{"formula": "Ru(dmbd)(CO)3 adsorbed on Ru(0001) precovered with 7.5 NH per nm²", "case": "1.59 nm² cell, dmbd: 2,3-dimethylbutadiene", "xc": "rev-vdW-DF2", "maximum C-O bond length within the adsorbate [angstrom]": 1.25}